Simulation summary

As-site C at the (111) ESF in GaAs in F-43m, no. 216 (-1 charge state, referenced to the corresponding bulk site on the energetically favored side of the polar fault) was studied in HSE06 on r2SCAN geometries (VASP) (remark: not checked against measurements; uncertain by about 0.005 eV from the potential step across the fault), where its site energy ΔE in a cubic stacking environment, 1.2 Å from the centre of the planar defect towards the cation-terminated face equals 0.021 eV, its E_site (hexagonal stacking, 2.0 Å from the fault midplane toward the anion face) equals 0.037 eV and its relative energy of the site in a cubic-stacked layer 5.3 Å from the fault centre towards the anion-terminated face equals 0.016 eV.